At the r2SCAN level, the 12 O atoms (those within 4 Å of the defect) at interstitial H (charge -1; as H on metal; nearest metals In at 2.0 Å, In at 2.1 Å, In at 2.3 Å, Zn at 2.8 Å and Ga at 3.4 Å) in amorphous In-Ga-Zn oxide (In:Ga:Zn = 5:1:3) (remark: not checked against measurements; a learned potential made the glass; usually not the lowest form at this charge; without the cell's charged background, about 0.2 eV higher per unit of positive charge) shows a mean initial-state O 1s binding-energy shift (relative to the same atoms without the defect) of 0.04 eV.

At the HSE06-D3(BJ)//r²SCAN+rVV10 level, the reaction O-H* + ZnEt2 → O-ZnEt* + C2H6 (ZnEt2 = diethylzinc) on amorphous Al₂O₃ surface bearing 7.2 OH groups per nm² (1.11 nm² periodic slab model) (remark: r2SCAN+rVV10 missed its lab check on barriers; one patch of a glass that a learned potential made; the slab has a lower form) shows an activation barrier (from the adsorbed state) of 0.51 eV and a transition-state energy (relative to the separated reactants) of -0.64 eV.

According to a collision-limit estimate on r²SCAN-D4//PBE0-D3(BJ), the gas-phase reaction TaCl4(NSi2H6) → TaCl4 + NSi2H6 (NSi2H6: disilylamido) (remark: not checked against measurements) has a log10 of an upper bound on the high-pressure rate constant in s⁻¹ (200 °C) of -18.7, a log10 of an upper bound on the high-pressure rate constant in s⁻¹ (300 °C) of -12.0 and a log10 of an upper bound on the high-pressure rate constant in s⁻¹ (400 °C) of -7.3.

At the r²SCAN-D4/SMD//B3LYP-D4 level, Si-F bond cleavage in Si(SiH₃)₃-F (cluster model of halogen-etched Si) by aqueous OH⁻ (extra explicit waters: 3, etchant: 1 M, mechanism: associative) (remark: this method missed its lab check) shows a Gibbs energy of the reactant complex relative to the separated reactants (25 °C) of 21.9 kJ/mol, a Gibbs energy of the intermediate relative to the separated reactants (adduct, 25 °C) of -9.3 kJ/mol, a Gibbs energy of the second transition state relative to the separated reactants (Si-F breaks, 25 °C) of -2.7 kJ/mol and a Gibbs energy of the product complex relative to the separated reactants (25 °C) of -36.5 kJ/mol.

At the RPBE on rescaled rev-vdW-DF2 geometries level, substitutional Zr at the Sc site 0.2 Å below the Al/Sc-terminated Al₃Sc(111) surface (remark: the same calculation in rev-vdW-DF2 missed its lab check on pure metals) shows a substitution energy (Zr taken from solid Zr, Sc returned to solid Sc) of -0.27 eV and a segregation energy (from the like site 4.9 Å deep, negative if this site is favored) of -0.03 eV.

At the r²SCAN-D4/SMD//B3LYP-D4 level, the aqueous cleavage of the In-Sb bond of In(OH)2(H2O)-SbH2 (a cluster model of InSb) by HCl (3 further explicit waters, etchant at 1 mol/L, its parts already together, an alternative to the lowest path found, a path on which the metal first binds the new group) (remark: this method missed its lab check; the vibrations don't confirm a saddle; the metal has fewer neighbors than in many solids, so may react far more easily than its film; the metal may hold too few waters; ωB97M-V's barriers on metals are below measured ones) shows a Gibbs energy barrier at 25 °C (largest rise from the reactants or any minimum reached first) of 133.5 kJ/mol.

At the r2SCAN level, gold in an interstitial position in anatase titania shows a Bader charge of the Au atom (defect charge +3) of 1.09 e and a Bader charge of the Au atom (defect charge +1) of 0.40 e.

At the r2SCAN level, an O atom (bonded to 1 In and 3 Zn; 2.89 Å from the defect) at interstitial H (charge +1; as a hydroxyl; nearest metals In at 2.6 Å, In at 2.7 Å, Zn at 2.7 Å, Zn at 2.8 Å and Zn at 3.0 Å) in amorphous multicomponent oxide with In, Ga and Zn cations in a mole ratio of 2:1:2 (remark: not checked against measurements; a learned potential made the glass; without the cell's charged background, about 0.2 eV higher per unit of positive charge; with the core hole its sign may differ) shows an initial-state O 1s binding-energy shift (relative to its element's mean in the defect-free film) of 0.09 eV and an initial-state O 1s binding-energy shift (relative to the same atom without the defect) of 0.09 eV.

According to LDA, wurtzite AlN with substitutional Zn (8.33% of cations) and substitutional O (8.33% of anions) (zero external stress, single Al₄₄Zn₄N₄₄O₄ SQS cell, concerted ferroelectric switching via layered hexagonal geometry) (remark: not checked against measurements) has a switching barrier of 195.0 meV per formula unit and an energy of the reversed state relative to the start, with the dopants left in place of 7.3 meV per formula unit.

According to r²SCAN-D4//ωB97X-D3(BJ), the product complex of the gas-phase reaction MoF6 + Si(OH)(NH2)3 → Mo(OSi(NH2)3)F5 + HF (singlet; second reactant: a molecular model of a silanol on nitride; surface modeled: silicon nitride) (remark: not checked against measurements) has an enthalpy at 298 K relative to the separated reactants of -76.8 kJ/mol.

According to ωB97M-V//ωB97X-D3(BJ), the gas-phase electron-impact dissociative ionization e + NbOBr₂ → NbOBr⁺ + Br + 2e (remark: not checked against measurements) has a thermochemical threshold energy at 0 K of 11.89 eV.

According to HSE06 ΔSCF on r²SCAN+rVV10 geometries, an F atom (bonded to Ta; F-Ta 1.84 Å) of intact adsorbed TaF5 on Si(100)-(2×1), with one H on each dimer atom (coverage 0.85 per nm²) (remark: its lab check passed, but had no case like this) has a core-level F 1s binding energy (from the vacuum level of the adsorbate-free surface, calibrated to one measured line) of 691.48 eV.

According to r²SCAN on HSE06 geometries, an oxygen–fluorine defect pair (Oᵢ–Fᵢ) in 4H-carborundum (4H polytype, charge 0, spin 1/2, about Cs symmetry, nucleus: Si with 1 O at 1.75 Å, 1 F at 1.80 Å and 3 C at 1.89 Å, 2.72 Å from the atom with the most spin) (remark: this charge is never the stable one; the isotropic part lacks core polarization) has an isotropic ²⁹Si hyperfine coupling a of -42.8 MHz and an axial ²⁹Si hyperfine coupling b (A∥ = a + 2b) of -4.61 MHz.

According to harmonic transition-state theory on rev-vdW-DF2, the reaction Mo((CH3)3CNH)(NH3)* → Mo((CH3)3CNH)(NH2)* + H* on Mo/N-terminated β-Mo2N(001) (remark: this method missed its lab check on barriers; the program warned about an electronic state) has a log10 of the forward rate constant in s⁻¹ (200 °C) of 8.3, a log10 of the forward rate constant in s⁻¹ (300 °C) of 9.0, a log10 of the forward rate constant in s⁻¹ (400 °C) of 9.5 and a log10 of the backward rate constant in s⁻¹ (300 °C, per site at unit coverages) of -1.8.

At the PBEsol on r²SCAN geometries level, one impact of a neutral 5 eV Cl atom on HfO₂(1̄11) (monoclinic, fluorinated, 18.3 F/nm²) (incident along the normal, on a line that passes 1.14 Å from F 1.0 Å above the top and 1.30 Å from Hf 0.5 Å below the top, slab at 0 K, at the moment of the greatest force on the projectile) (remark: not checked against measurements; one trajectory, not a mean) shows a potential energy (relative to the slab at rest and the projectile far away) of 1.13 eV.

According to r2SCAN, an O atom (bonded to 2 In and 1 Ga; 3.57 Å from the defect) at an O vacancy holding two H (charge +2; as one H on metal and a hydroxyl; the missing O was bonded to 2 In and 1 Ga; nearest metals Ga at 1.9 Å, In at 2.0 Å, In at 2.3 Å, Ga at 3.3 Å and Zn at 3.6 Å) in amorphous InGaZnO₄ cooled from the melt at 3 K/ps (remark: such values missed their lab check; a learned potential made the glass) has a quadrupole coupling C_Q of ¹⁷O of 3.98 MHz and a field-gradient asymmetry η of 0.74.

According to RPBE-D3//r²SCAN+rVV10, NbCl₅ on hydroxylated monoclinic ZrO₂(1̄11) with 4.5 bridging OH per nm² (molecularly adsorbed at 0.75 per nm²) (remark: not checked against measurements; a bond of the surface opens) has an adsorption energy (negative if bound) of -2.48 eV.

According to r²SCAN ΔSCF on r²SCAN+rVV10 geometries, a C atom (in C12H13Ru; bonded to H, 2 C and Ru, and to Ru of the surface) of reacted (benzene)(1,3-cyclohexadiene)ruthenium (split into C12H13Ru (on Al and Ru) and H (on Ru)) on bare RuAl(110) (coverage 1.00 per nm²) (remark: not checked against measurements; other products may be lower) has a core-level C 1s binding-energy shift (relative to C bonded to H, 2 C and Ru in gaseous Ru(C6H6)(chd), 1.42, 1.43 and 2.13 Å from its heavy neighbours, after adding the adsorbate-free surface's work function) of -0.29 eV, an initial-state part of the C 1s shift (relative to C bonded to H, 2 C and Ru in gaseous Ru(C6H6)(chd), 1.42, 1.43 and 2.13 Å from its heavy neighbours, after adding the adsorbate-free surface's work function) of 2.19 eV and a final-state (screening) part of the C 1s shift (relative to C bonded to H, 2 C and Ru in gaseous Ru(C6H6)(chd), 1.42, 1.43 and 2.13 Å from its heavy neighbours, after adding the adsorbate-free surface's work function) of -2.48 eV.

According to PBEsol, wurtzite AlN with Si on 6.25% of the cation sites and compensating vacancies on 2.08% of the cation sites ((0001) film at +3% biaxial strain, one quasi-random Al44Si3N48 cell, single domain) (remark: the same calculation in r2SCAN+rVV10 missed its lab check) has a piezoelectric constant d33,f of a clamped film (along its normal) of 8.93 pm/V.

At the r²SCAN+rVV10 level, rock-salt GaN doped with 4.17 at.% B (cation basis) (σ = 0, single SQS configuration, Ga₄₆B₂N₄₈) shows a mean Bader charge of Ga of 1.75 e, a mean Bader charge of B of 2.25 e and a mean Bader charge of N of -1.77 e.

According to a collision-limit estimate on PBE0-D3(BJ), the gas-phase reaction Ti(iBu)(OMe)3 → Ti(OMe)3 + iBu (remark: not checked against measurements) has a log10 of an upper bound on the high-pressure rate constant in s⁻¹ (200 °C) of -2.0, a log10 of an upper bound on the high-pressure rate constant in s⁻¹ (300 °C) of 2.2 and a log10 of an upper bound on the high-pressure rate constant in s⁻¹ (400 °C) of 5.2.

According to LAK, an O vacancy in a stack of orthorhombic Hf0.5Zr0.5O2 between W(001) electrodes (4.0 Å from the electrode's outer plane at interface 2, in the orthorhombic Hf0.5Zr0.5O2, at a site bonded to 1 Hf + 2 Zr, 7.5×10¹³ per cm²) (remark: one site in one model; only its sign was checked against measurements) has a shift of the electron barrier (positive if the effective work function rises) of -0.04 eV.

According to PBEsol, the Σ59 (3 3 10)[1-10] symmetric tilt grain boundary in bcc Mo (remark: not checked against measurements) has a work of separation of 4.77 J/m².

At the HSE06-D3(BJ)//r²SCAN+rVV10 with a CCSD(T) cluster correction level, the etch step (*O)SiF3 + FNO(g) → *ONO + SiF4(g) (FNO breaking the last Si-O back bond; once the site has reacted with 2 HF) on (101) surface of α-cristobalite SiO₂ with 4.9 fluorine atoms per square nanometer (lateral cell size: 1.63 nm²) (remark: r2SCAN+rVV10 missed its lab check on barriers; a lower path may exist) shows an activation barrier (from the adsorbed state) of 0.75 eV, a transition-state energy (relative to the separated reactants) of 0.30 eV and a reverse barrier (from the adsorbed products) of 0.58 eV.

According to scalar-relativistic r²SCAN, a two-atom system of uncharged Na and As in free space (unrestricted formalism, lowest electronic state obtained) (remark: spin-contaminated, so the true ground state's may differ) has a net number of unpaired spins (0.6 Å apart) of 0.00.

At the HSE06 on r²SCAN geometries level, an In atom (neighbours O at 2.08, 2.09, 2.16 and 2.22 Å; nearest metal Ga at 2.95 Å; 2.04 Å from the defect) with the most spin in its sphere at an O vacancy (charge +1; the missing O was bonded to 3 In; nearest metals In at 2.0 Å, In at 2.1 Å, In at 2.5 Å, Zn at 3.4 Å and Ga at 3.5 Å) in amorphous In-Ga-Zn oxide (In:Ga:Zn = 2:3:1) (remark: a learned potential made the glass; this form is never the stable one in HSE06) shows a net s spin on the atom (in its PAW sphere) of 0.095 electrons, a net p spin on the atom (in its PAW sphere) of 0.056 electrons and a net d spin on the atom (in its PAW sphere) of 0.008 electrons.

According to harmonic transition-state theory on rev-vdW-DF2, cyclo[CH(SiCl₃)CHCHCHCH](ads) → Cp(ads) + SiCl₃(ads) on the Si-terminated (111) surface of C54-TiSi₂ (remark: this method missed its lab check on barriers; the surface itself rearranges; a lower path, on which other bonds change too, may exist) has a log10 of the backward rate constant in s⁻¹ (300 °C, per site at unit coverages) of -2.9.

At the a collision-limit estimate on ωB97M(2)//PBE0-D3(BJ) with Lindemann falloff level, the gas-phase reaction Al(N(CH3)2)I2 → AlI2 + N(CH3)2 (remark: not checked against measurements) shows a log10 of an upper bound on the rate constant in s⁻¹ (300 °C, in 100 Pa of N2) of -15.0.

At the r2SCAN level, an O atom (neighbours Ga at 1.80 Å (which has 4 O), In at 2.04 Å (5 O), In at 2.29 Å (6 O); 2.56 Å from the defect) at an O vacancy holding one H (charge -1; as H on metal; the missing O was bonded to 3 In; nearest metals In at 1.7 Å, In at 2.1 Å, In at 2.3 Å, Ga at 3.0 Å and Zn at 3.1 Å) in amorphous multicomponent oxide with In, Ga and Zn cations in a mole ratio of 4:2:3 (remark: not checked against measurements; a learned potential made the glass; it may ionize in a larger cell; metals trap two of the electrons, and in HSE06 such forms are almost never as stable as charge +1; without the cell's charged background, about 0.2 eV higher per unit of positive charge; with the core hole its sign may differ) shows an initial-state O 1s binding-energy shift (relative to its element's mean in the defect-free film) of -0.27 eV and an initial-state O 1s binding-energy shift (relative to the same atom without the defect) of -0.63 eV.

According to scalar-relativistic PBE0, a two-atom system of uncharged Ca and Hf in free space (lowest electronic state found, relative to the separated-atom limit) (remark: not checked against measurements; lacks spin-orbit coupling, which matters here) has an interaction energy (1.6 Å apart) of 12.44 eV, an interaction energy (1.8 Å apart) of 5.802 eV, an interaction energy (2 Å apart) of 2.722 eV, an interaction energy (2.2 Å apart) of 1.356 eV, an interaction energy (2.4 Å apart) of 0.497 eV and an interaction energy (2.6 Å apart) of -0.069 eV.

At the optB88-vdW//r²SCAN+rVV10 level, the reaction AlMe3 → AlMe2* + Me* (AlMe3 = trimethylaluminium) at a full inhibitor layer of (dimethylamino)trimethylsilane (bound by SiMe3(NMe2) → SiC5H14N* + ½ H2; 1.9 per nm²) on bare Ru(0001) surface (1.57 nm² periodic slab model) (remark: not checked against measurements; from a constrained structure, not a true saddle; other bonds change too; the inhibitors move aside, over an unknown barrier; the top may be a constrained point on the way into the layer) shows a transition-state energy (relative to the separated reactants) of -0.49 eV.

At the ωB97M-V//ωB97X-D3(BJ) level, gaseous AlFBr (name: bromofluoroaluminium) shows a change in the cation's energy on relaxing from the neutral's geometry of -0.92 eV and a change in the anion's energy on relaxing from the neutral's geometry of -0.46 eV.